Calculated properties

amorphous phase of In-Ga-Zn-O with 2:2:1 cation stoichiometry, In atom (bonded to 5 O; 2.74 Å from the defect) at interstitial H (charge -1; as H on metal; nearest metals Ga at 1.6 Å, In at 2.7 Å, Zn at 2.8 Å, In at 3.1 Å and Ga at 3.5 Å) | r2SCAN meta-GGA (remark: not checked against measurements; a learned potential made the glass; usually not the lowest form at this charge; includes a lasting rearrangement of the glass; without the cell's charged background, about 0.2 eV higher per unit of positive charge; with the core hole its sign may differ) | ΔE_B(In 1s, initial state) with respect to the pristine-film In average: 0.41 eV | initial-state In 1s core-level shift (CLS) from the same atom's binding energy in the pristine structure: -0.04 eV
amorphous InGaZnO4 generated with a cooling rate of 3 K/ps, In atom (bonded to 6 O; 2.56 Å from the defect) at interstitial H (charge -1; as a hydroxyl; nearest metals Zn at 2.2 Å, In at 2.6 Å, Ga at 2.6 Å, In at 2.7 Å and In at 2.8 Å) | r2SCAN meta-GGA (remark: not checked against measurements; a learned potential made the glass; metals trap two of the electrons, and in HSE06 such forms are almost never as stable as charge +1; includes a lasting rearrangement of the glass; without the cell's charged background, about 0.2 eV higher per unit of positive charge; with the core hole its sign may differ) | ΔE_B(In 1s, initial state) with respect to the pristine-film In average: -0.36 eV | initial-state In 1s core-level shift (CLS) from the same atom's binding energy in the pristine structure: 0.03 eV
amorphous phase of In-Ga-Zn-O with 3:1:1 cation stoichiometry, In atom (bonded to 6 O; 3.74 Å from the defect) at an O vacancy holding one H (charge +1; as H on metal; the missing O was bonded to 2 In and 2 Zn; nearest metals Zn at 2.0 Å, In at 2.1 Å, In at 2.4 Å, Zn at 2.6 Å and Zn at 3.1 Å) | r2SCAN meta-GGA (remark: not checked against measurements; a learned potential made the glass; without the cell's charged background, about 0.2 eV higher per unit of positive charge; with the core hole its sign may differ) | ΔE_B(In 1s, initial state) with respect to the pristine-film In average: 0.30 eV | initial-state In 1s core-level shift (CLS) from the same atom's binding energy in the pristine structure: 0.08 eV
amorphous phase of In-Ga-Zn-O with 3:1:2 cation stoichiometry, In atom (bonded to 6 O; 3.02 Å from the defect) at interstitial H (charge -1; as a hydroxyl; nearest metals Zn at 2.3 Å, Ga at 2.4 Å, Zn at 2.7 Å, In at 2.8 Å and Ga at 2.8 Å) | r2SCAN meta-GGA (remark: not checked against measurements; a learned potential made the glass; it may ionize in a larger cell; metals trap two of the electrons, and in HSE06 such forms are almost never as stable as charge +1; includes a lasting rearrangement of the glass; without the cell's charged background, about 0.2 eV higher per unit of positive charge; with the core hole its sign may differ) | ΔE_B(In 1s, initial state) with respect to the pristine-film In average: 0.10 eV | initial-state In 1s core-level shift (CLS) from the same atom's binding energy in the pristine structure: 0.05 eV
amorphous phase of In-Ga-Zn-O with 4:2:3 cation stoichiometry, In atom (bonded to 5 O; 3.86 Å from the defect) at interstitial H (charge -1; as H on metal; nearest metals In at 1.8 Å, In at 2.2 Å, Zn at 2.4 Å, In at 2.5 Å and In at 3.1 Å) | r2SCAN meta-GGA (remark: not checked against measurements; a learned potential made the glass; usually not the lowest form at this charge; without the cell's charged background, about 0.2 eV higher per unit of positive charge; with the core hole its sign may differ) | ΔE_B(In 1s, initial state) with respect to the pristine-film In average: -0.23 eV | initial-state In 1s core-level shift (CLS) from the same atom's binding energy in the pristine structure: -0.19 eV
amorphous In-Ga-Zn oxide (In:Ga:Zn = 5:1:6), In atom (bonded to 5 O; 3.37 Å from the defect) at an O vacancy (charge 0; the missing O was bonded to 3 In; nearest metals In at 1.3 Å, In at 2.2 Å, In at 3.0 Å, Zn at 3.3 Å and In at 3.3 Å) | r2SCAN meta-GGA (remark: not checked against measurements; a learned potential made the glass; includes a lasting rearrangement of the glass; with the core hole its sign may differ) | ΔE_B(In 1s, initial state) with respect to the pristine-film In average: 0.04 eV | initial-state In 1s core-level shift (CLS) from the same atom's binding energy in the pristine structure: -0.06 eV
In-Zn-O in the amorphous phase (In:Zn at. ratio 2:1), In atom (bonded to 5 O; 2.66 Å from the defect) at an O vacancy holding two H (charge 0; as two H on metals; the missing O was bonded to 4 In; nearest metals In at 2.1 Å, In at 2.2 Å, In at 2.7 Å, In at 3.0 Å and In at 3.5 Å) | r2SCAN meta-GGA (remark: not checked against measurements; a learned potential made the glass; the structure isn't a minimum in HSE06; with the core hole its sign may differ) | ΔE_B(In 1s, initial state) with respect to the pristine-film In average: 0.34 eV | initial-state In 1s core-level shift (CLS) from the same atom's binding energy in the pristine structure: 0.39 eV
In-Ga-O in the amorphous phase (In:Ga at. ratio 3:1), In atom (bonded to 5 O; 2.68 Å from the defect) at interstitial H (charge +1; as a hydroxyl; nearest metals In at 2.5 Å, In at 2.7 Å, In at 2.7 Å, Ga at 2.8 Å and Ga at 2.9 Å) | r2SCAN meta-GGA (remark: not checked against measurements; a learned potential made the glass; includes a lasting rearrangement of the glass; without the cell's charged background, about 0.2 eV higher per unit of positive charge; with the core hole its sign may differ) | ΔE_B(In 1s, initial state) with respect to the pristine-film In average: 0.32 eV | initial-state In 1s core-level shift (CLS) from the same atom's binding energy in the pristine structure: 0.20 eV
In-Zn-O in the amorphous phase (In:Zn at. ratio 1:1), In atom (bonded to 6 O; 3.94 Å from the defect) at interstitial H (charge -1; as H on metal; nearest metals In at 1.8 Å, In at 2.0 Å, In at 2.9 Å, In at 2.9 Å and In at 3.0 Å) | r2SCAN meta-GGA (remark: not checked against measurements; a learned potential made the glass; usually not the lowest form at this charge; without the cell's charged background, about 0.2 eV higher per unit of positive charge; with the core hole its sign may differ) | ΔE_B(In 1s, initial state) with respect to the pristine-film In average: 0.40 eV | initial-state In 1s core-level shift (CLS) from the same atom's binding energy in the pristine structure: -0.01 eV
amorphous phase of In-Ga-Zn-O with 5:1:3 cation stoichiometry, In atom (bonded to 4 O; to 6 O without the defect; 2.77 Å from the defect) at an O vacancy (charge +2; the missing O was bonded to 3 In and 1 Zn; nearest metals Zn at 2.1 Å, In at 2.5 Å, In at 2.8 Å, In at 2.9 Å and Zn at 3.2 Å) | r2SCAN meta-GGA (remark: not checked against measurements; a learned potential made the glass; includes a lasting rearrangement of the glass; without the cell's charged background, about 0.2 eV higher per unit of positive charge; with the core hole its sign may differ) | ΔE_B(In 1s, initial state) with respect to the pristine-film In average: -0.04 eV | initial-state In 1s core-level shift (CLS) from the same atom's binding energy in the pristine structure: -0.09 eV
In-Zn-O in the amorphous phase (In:Zn at. ratio 1:3), In atom (bonded to 5 O; 3.28 Å from the defect) at an O vacancy holding two H (charge +2; as one H on metal and a hydroxyl; the missing O was bonded to 3 In and 1 Zn; nearest metals Zn at 2.1 Å, In at 2.1 Å, In at 2.2 Å, In at 2.7 Å and Zn at 2.8 Å) | r2SCAN meta-GGA (remark: not checked against measurements; a learned potential made the glass; without the cell's charged background, about 0.2 eV higher per unit of positive charge; with the core hole its sign may differ) | ΔE_B(In 1s, initial state) with respect to the pristine-film In average: 0.27 eV | initial-state In 1s core-level shift (CLS) from the same atom's binding energy in the pristine structure: -0.05 eV
amorphous In-Ga-Zn oxide (In:Ga:Zn = 10:1:1), In atom (bonded to 5 O; 3.59 Å from the defect) at an O vacancy holding one H (charge +1; as H on metal; the missing O was bonded to 3 In; nearest metals In at 1.9 Å, In at 2.2 Å, In at 2.8 Å, In at 3.3 Å and In at 3.6 Å) | r2SCAN meta-GGA (remark: not checked against measurements; a learned potential made the glass; without the cell's charged background, about 0.2 eV higher per unit of positive charge; with the core hole its sign may differ) | ΔE_B(In 1s, initial state) with respect to the pristine-film In average: 0.18 eV | initial-state In 1s core-level shift (CLS) from the same atom's binding energy in the pristine structure: 0.11 eV
amorphous phase of In-Ga-Zn-O with 4:1:1 cation stoichiometry, In atom (bonded to 6 O; 3.04 Å from the defect) at interstitial H (charge +1; as a hydroxyl; nearest metals In at 2.7 Å, In at 2.7 Å, In at 2.8 Å, In at 3.0 Å and In at 3.1 Å) | r2SCAN meta-GGA (remark: not checked against measurements; a learned potential made the glass; the structure isn't a minimum in HSE06; includes a lasting rearrangement of the glass; without the cell's charged background, about 0.2 eV higher per unit of positive charge; with the core hole its sign may differ) | ΔE_B(In 1s, initial state) with respect to the pristine-film In average: -0.10 eV | initial-state In 1s core-level shift (CLS) from the same atom's binding energy in the pristine structure: 0.24 eV
amorphous phase of In-Ga-Zn-O with 1:3:6 cation stoichiometry, In atom (bonded to 5 O; 2.65 Å from the defect) at interstitial H (charge +1; as a hydroxyl; nearest metals Ga at 2.4 Å, In at 2.6 Å, In at 2.6 Å, Zn at 2.7 Å and Zn at 2.9 Å) | r2SCAN meta-GGA (remark: not checked against measurements; a learned potential made the glass; without the cell's charged background, about 0.2 eV higher per unit of positive charge; with the core hole its sign may differ) | ΔE_B(In 1s, initial state) with respect to the pristine-film In average: 0.01 eV | initial-state In 1s core-level shift (CLS) from the same atom's binding energy in the pristine structure: 0.09 eV
In-Ga-O in the amorphous phase (In:Ga at. ratio 1:1), In atom (bonded to 6 O; to 7 O without the defect; 3.28 Å from the defect) at interstitial H (charge -1; as a hydroxyl; nearest metals Ga at 2.4 Å, Ga at 2.5 Å, In at 2.7 Å, In at 2.7 Å and Ga at 2.7 Å) | r2SCAN meta-GGA (remark: not checked against measurements; a learned potential made the glass; metals trap two of the electrons, and in HSE06 such forms are almost never as stable as charge +1; includes a lasting rearrangement of the glass; without the cell's charged background, about 0.2 eV higher per unit of positive charge; with the core hole its sign may differ) | ΔE_B(In 1s, initial state) with respect to the pristine-film In average: 0.04 eV | initial-state In 1s core-level shift (CLS) from the same atom's binding energy in the pristine structure: -0.18 eV
amorphous phase of In-Ga-Zn-O with 1:3:2 cation stoichiometry, In atom (neighbours O at 2.03, 2.08, 2.10, 2.19 and 2.40 Å; nearest metal Ga at 2.93 Å), no defects, quench #1 | r2SCAN meta-GGA (remark: not checked against measurements; a learned potential made the glass) | ΔE_B(In 1s, initial state) with respect to the pristine-film In average: -0.11 eV
glassy In2O3, In atom (bonded to 5 O; to 6 O without the defect; 3.97 Å from the defect) at interstitial H (charge -1; as H on metal; nearest metals In at 1.9 Å, In at 2.0 Å, In at 2.8 Å, In at 2.8 Å and In at 3.1 Å) | r2SCAN meta-GGA (remark: not checked against measurements; a learned potential made the glass; usually not the lowest form at this charge; includes a lasting rearrangement of the glass; without the cell's charged background, about 0.2 eV higher per unit of positive charge; with the core hole its sign may differ) | ΔE_B(In 1s, initial state) with respect to the pristine-film In average: -0.22 eV | initial-state In 1s core-level shift (CLS) from the same atom's binding energy in the pristine structure: -0.32 eV